Computed values

According to r²SCAN, Sc2TiRh3 (P4/mmm) has a calculated energy band gap of 0.00 eV.
At the r²SCAN+rVV10 level, BaSn2S3 (P21/m) shows a pressure coefficient of the band gap dE_g/dP of -38.5 meV/GPa, a calculated hydrostatic deformation potential of the gap (dE_g/dlnV) of 1.35 eV, a calculated hydrostatic deformation potential of the lowest direct gap (dE/d ln V) of 1.35 eV and a hydrostatic bulk modulus of 35.0 GPa.
According to r²SCAN+rVV10, C8H6N3NaO2 (C2/c) has an electron effective mass m* of 5.20 m_e.
At the r²SCAN+rVV10 shifted to the HSE06 gap level, RbCuUTe3 (Cmcm) shows a n (E ∥ a, λ = 589 nm) of 3.24, a refractive index n_b at 589 nm of 2.66 and an index of refraction for c-polarized light (589 nm) of 4.17.